DFT results

[r²SCAN] Rb2PbGeBr6 [Pc, #7]: energy relative to competing phases = 7 meV per atom
[r²SCAN] Rh2BeGe [Fm-3m, #225]: energy relative to competing phases = 52 meV per atom, DOS at the Fermi level = 0.28 per eV per atom
[r²SCAN] LaAlH6 [R-3, #148]: energy relative to competing phases = -52 meV per atom
[r²SCAN] ScAuSi [P-6m2, #187]: energy relative to competing phases = -58 meV per atom, DOS at the Fermi level = 0.12 per eV per atom